Simulation summary

When LaMnBiO6 (#149) is calculated with HSE06 (remark: not the ground state), the net magnetic moment μ is 0.33 Bohr magnetons per atom.
When LaAu2AgZn2 (#164) is calculated with MACE-MPA-0 (machine-learned potential), the K_0 is 70 GPa.
We ran r2SCAN+rVV10 on V4Rh4Ga2BiSb (I-4) (remark: doubtful) and found that its harmonic mean of the directional hole effective masses is 0.791 m_e.
When TiTa2WN4 (#156) is calculated with rev-vdW-DF2, the mean density of states in a window of roughly ±0.2 eV centred on E_F is 0.269 states/eV per atom.
We ran vdW-DF2 on Mo3S2Se4 (#164) (remark: without LO-TO splitting) and found that its highest Γ-point phonon frequency is 326 1/cm.
When Rh3NiGa2 (#164) (+1.5% shear strain between [0001] and [11-20]) is calculated with vdW-DF-cx, the net magnetic moment μ is 0.15 Bohr magnetons per atom.
When Mg2IrAl3 (#194) is calculated with PET-OMat-S (machine-learned potential), the heat of formation is -0.44 eV per atom.
When Ca2HgZnS4 (R3m) is calculated with r²SCAN, the cell length a is 4.179 Å, the c is 42.21 Å, the ρ_calc is 3.701 g/cm^3 and the average nearest-neighbour interatomic distance is 2.530 Å.
We ran WC on K2Li2SSe (#99) and found that its average volume per atom is 22.6 Å³/atom.
We ran BLYP on CaPtAu2 (#123) and found that its average volume per atom is 20.4 Å³/atom.
We ran MS-B86bl on CuNiSn (#129) (remark: doubtful: it includes the strain energy of another functional's geometry) and found that its heat of formation is -0.11 eV per atom.
We ran r²SCAN on TiPdPb (F-43m) and found that its harmonic mean of the directional hole effective masses is 0.794 m_e, its Hill-averaged shear modulus G_H is 40.83 GPa, its VRH Young's modulus is 109.9 GPa, its stiffness matrix element C11 is 161.7 GPa and its stiffness matrix element C12 is 97.72 GPa.
When ScInZr4N6 (#12) is calculated with r²SCAN, the average distance between Sc and its 6 nearest neighbours is 2.281 Å and the average distance between In and its 6 nearest neighbours is 2.313 Å.
When Li4ZnN2 (R-3m) is calculated with GGA-PBEsol, the harmonic mean of the directional hole effective masses is 1.185 m_e, the Hill-averaged shear modulus G_H is 46.47 GPa, the VRH Young's modulus is 113.8 GPa, the stiffness matrix element C11 is 126.3 GPa and the stiffness matrix element C12 is 24.91 GPa.
When WIr (#123) is calculated with LDA, the mean density of states in a window of roughly ±0.2 eV centred on E_F is 0.431 states/eV per atom, the avg. Fermi velocity v_F is 8.112 10⁵ m/s, the Drude plasma energy ħω_p averaged over directions is 7.540 eV, the ħω_p,ab is 7.797 eV, the c-axis Drude plasma frequency is 6.998 eV and the ρ_0λ averaged over transport directions is 7.765 10⁻¹⁶ Ω m².
We ran HSE06 on RbAlBr6 (#1) and found that its Θ_D (elastic) is 63.55 K.
We ran GGA-PBEsol on CuInSn (#186) and found that its heat of formation is 0.04 eV per atom.
We ran r²SCAN on Sr2CAs2BrI (#8) and found that its lowest optical-branch frequency at the BZ center (negative for an imaginary mode) is 36.43 1/cm, its average ε_∞ is 5.019 and its static refractive index n(0) averaged over directions is 2.240.
When CaY3Pt4Cd2 (#5) is calculated with LDA, the mean density of states in a window of roughly ±0.2 eV centred on E_F is 0.555 states/eV per atom.
When YScGe2O7 (#5) (-2.4% biaxial strain in the (001) plane) is calculated with GGA-PBEsol, the average volume per atom is 12.7 Å³/atom.
We ran r2SCAN+SOC on Pb2Cd2S3Te (#6) and found that its average electron effective mass is 0.29 m_e.
We ran MACE-MPA-0 (machine-learned potential) on NbNi (#63) and found that its heat of formation is -0.17 eV per atom. In the lab, NbNi (phase not stated) shows a formation enthalpy of -45.2 kJ/mol, or -0.234 eV/atom.
We ran r2SCAN+D4 on silver indium selenide (#166) and found that its calculated energy band gap is 0.00 eV. Measurements on AgInSe2 (I-42d) find a band gap of 1.2 eV.
When MgCdTe2 (Pmn21) is calculated with r²SCAN, the average ε_∞ is 5.992 and the static refractive index n(0) averaged over directions is 2.448.